With HSE06, we obtain for S on O's site in wurtzite ZnO (P63mc) (charge +1, spin 1/2, about C1 symmetry, nucleus: O with 4 Zn at 1.94 to 1.99 Å, 3.28 Å from the atom with the most spin) (remark: this charge is never the stable one; not fully relaxed; probably depends on the cell's size; sensitive to the k-mesh; the sign means little, as η is near 1) a quadrupole coupling eQVzz/h of ¹⁷O of 0.58 MHz and a field-gradient asymmetry η of 0.95.
With r2SCAN on HSE06 geometries, we obtain for a substitutional palladium impurity at the gallium site (Pd(Ga)) in beta-gallium sesquioxide (charge 0, spin 1/2, on the Ga site with 6 O at a mean 2.00 Å, about C1 symmetry, nucleus: Ga with 6 O at 1.89 to 2.10 Å, 3.08 Å from the atom with the most spin) (remark: the isotropic part lacks core polarization; in a test radical the isotropic part was over 25% off the all-electron value) an isotropic ⁶⁹Ga hyperfine coupling a of -24.3 MHz and an axial ⁶⁹Ga hyperfine coupling b (A∥ = a + 2b) of 0.74 MHz.